Simulation summary

mBEEF predicts that Ca2Cu2GeSi [P-6m2, no. 187] (remark: doubtful: it relaxed to a cell whose proportions differ from the given one's by over 8%) has a density of states within about 0.2 eV of the Fermi level of 0.665 states/eV per atom.
r2SCAN meta-GGA gives alpha-elemental tin (-2.4% (001) biaxial strain) a density of states within about 0.2 eV of the Fermi level of 0.029 states/eV per atom, an energy relative to the unstrained cell of 9.327 meV/atom and a mean in-plane stress, positive in tension of -1.820 GPa.
r2SCAN+D3(BJ)-ATM gives InN2SnZr4 [P-6m2, no. 187] a density of states within about 0.2 eV of the Fermi level of 0.430 states/eV per atom.
DFT (PBEsol) gives CoPtMn [Imm2] (remark: doubtful) a density of states within about 0.2 eV of the Fermi level of 1.226 states/eV per atom, a mean Fermi velocity of 2.885 10⁵ m/s, a spin polarisation near the Fermi level of 37.95 %, a shear modulus (Hill average) of 128.3 GPa, a Young's modulus (Hill average) of 313.5 GPa and a largest spin moment on one atom of 2.225 μB.
PBEsol+SOC predicts that CHfZr2 [Cmmm, no. 65] has a density of states within about 0.2 eV of the Fermi level of 0.606 states/eV per atom.
optB88-vdW gives Mo4ZnAlC2 [P-6m2] a density of states within about 0.2 eV of the Fermi level of 0.503 states/eV per atom.
HSE12 predicts that InScZr [I4mm, no. 107] has a density of states within about 0.2 eV of the Fermi level of 0.437 states/eV per atom and a mean Fermi velocity of 5.139 10⁵ m/s.
vdW-DF3-opt1 predicts that Rh6ScZr [P4/mmm, no. 123] has a density of states within about 0.2 eV of the Fermi level of 0.936 states/eV per atom.
r2SCAN+SOC predicts that CuIn3Sr2 [Cm, no. 8] (at the lattice parameters of Sr2AuIn3) has a density of states within about 0.2 eV of the Fermi level of 0.506 states/eV per atom.
DFT (PBEsol) predicts that HfAu4 [I4/m] (+1% uniaxial strain along [001]) has a density of states within about 0.2 eV of the Fermi level of 0.298 states/eV per atom, an energy relative to the unstrained cell of 0.290 meV/atom and a uniaxial stress, positive in tension of 0.612 GPa.
HSE06 hybrid DFT predicts that NbIr [Cmcm] has a density of states within about 0.2 eV of the Fermi level of 0.521 states/eV per atom and a mean Fermi velocity of 4.890 10⁵ m/s.
HSE06 hybrid DFT predicts that Ni3Sn-type LaAl3 [P63/mmc] (remark: doubtful) has a density of states within about 0.2 eV of the Fermi level of 0.281 states/eV per atom.
HSE06 hybrid DFT gives HfNi [P4/nmm] a density of states within about 0.2 eV of the Fermi level of 0.861 states/eV per atom and a mean Fermi velocity of 2.290 10⁵ m/s.
HSE06 hybrid DFT predicts that C2Ge3Sn [Cm, no. 8] (under 2 GPa pressure) has a density of states within about 0.2 eV of the Fermi level of 0.251 states/eV per atom.
r2SCAN meta-GGA gives Al3Cu3NbTa [P4mm, no. 99] a density of states within about 0.2 eV of the Fermi level of 0.477 states/eV per atom.
LDA (VWN) predicts that MgSm2Y [P4mm, no. 99] has a density of states within about 0.2 eV of the Fermi level of 6.310 states/eV per atom, a mean Fermi velocity of 0.516 10⁵ m/s, a spin polarisation near the Fermi level of 80.69 % and a largest spin moment on one atom of 5.843 μB.
MS0 gives Bi2LaMgNi2 [P-3m1, no. 164] a density of states within about 0.2 eV of the Fermi level of 0.491 states/eV per atom.
OFR2 gives GaOSr3 [Pm-3m, no. 221] a density of states within about 0.2 eV of the Fermi level of 0.964 states/eV per atom.
HSE06 hybrid DFT gives HfN4NbRu2 [P3m1, no. 156] a density of states within about 0.2 eV of the Fermi level of 0.320 states/eV per atom.
WC predicts that AgCa3Sn2 [P4/mmm, no. 123] has a density of states within about 0.2 eV of the Fermi level of 0.481 states/eV per atom.
PBEsol+SOC predicts that Al2CuIr [Fm-3m, no. 225] has a density of states within about 0.2 eV of the Fermi level of 0.367 states/eV per atom.
r2SCAN meta-GGA predicts that Heusler MgNi2Sb has a density of states within about 0.2 eV of the Fermi level of 0.397 states/eV per atom and a mean Fermi velocity of 6.583 10⁵ m/s.
DFT (PBEsol) predicts that BaInPtSn2 [Imm2, no. 44] (+1.6% biaxial (001) strain at constant perpendicular cell length) has a density of states within about 0.2 eV of the Fermi level of 0.422 states/eV per atom, an energy relative to the unstrained cell of 5.834 meV/atom and a mean in-plane stress, positive in tension of 2.110 GPa.
HSE06 hybrid DFT predicts that CGa2Ti6 [P4/mmm, no. 123] (-1% uniaxial strain parallel to [001]) has a density of states within about 0.2 eV of the Fermi level of 0.637 states/eV per atom, an energy relative to the unstrained cell of 0.812 meV/atom and a uniaxial stress, positive in tension of -1.687 GPa.
optB88-vdW+SOC gives Ni4N (tetranickel nitride) [Pm-3m, no. 221] (+1.2% (001) biaxial strain) a density of states within about 0.2 eV of the Fermi level of 1.628 states/eV per atom, a largest spin moment on one atom of 0.620 μB and a largest orbital moment on one atom, in size of 0.098 μB.
rMS-RPBEl predicts that PtAu2Zn [P4/mmm] (on the lattice of NiAu2Zn) has a density of states within about 0.2 eV of the Fermi level of 0.225 states/eV per atom.
N12 predicts that C2NbTa3 [Pm, no. 6] has a density of states within about 0.2 eV of the Fermi level of 0.259 states/eV per atom.
DFT (PBEsol) predicts that Li2PtSb [F-43m, no. 216] has a density of states within about 0.2 eV of the Fermi level of 0.300 states/eV per atom, a mean Fermi velocity of 8.319 10⁵ m/s, a Drude plasma energy (mean over directions) of 6.124 eV and a resistivity times mean free path, ρλ (mean over directions) of 11.48 10⁻¹⁶ Ω m².
WC gives WC-type molybdenum monophosphide (+1.5% (0001) biaxial strain) a density of states within about 0.2 eV of the Fermi level of 0.432 states/eV per atom, a mean Fermi velocity of 5.729 10⁵ m/s, an energy relative to the unstrained cell of 7.628 meV/atom and a mean in-plane stress, positive in tension of 5.389 GPa.
r2SCAN meta-GGA gives Co2NbRu [P4/mmm, no. 123] a density of states within about 0.2 eV of the Fermi level of 0.911 states/eV per atom, a mean Fermi velocity of 3.512 10⁵ m/s, a shear modulus (Hill average) of 135.0 GPa, a Young's modulus (Hill average) of 346.5 GPa, an elastic constant C11 of 382.7 GPa and an elastic constant C12 of 239.1 GPa.
LDA (VWN) gives AlNbV [Imma, no. 74] a density of states within about 0.2 eV of the Fermi level of 0.944 states/eV per atom.
rSCAN gives GeV [P213, no. 198] a density of states within about 0.2 eV of the Fermi level of 0.486 states/eV per atom.